Computed values

Compound	Case	Method	Remark	Isotropic ²⁷Al hyperfine coupling a [MHz]	Axial ²⁷Al hyperfine coupling b (A∥ = a + 2b) [MHz]
alpha-Al₂O₃	technetium atom occupying an aluminum lattice site (Tc_Al), charge -1, spin 1/2, about C3 symmetry, nucleus: Al with 6 O at 1.81 to 1.99 Å, 3.52 Å from the atom with the most spin, mean of 3 alike	PBEsol on HSE06 geometries	the isotropic part lacks core polarization	-1.63	0.39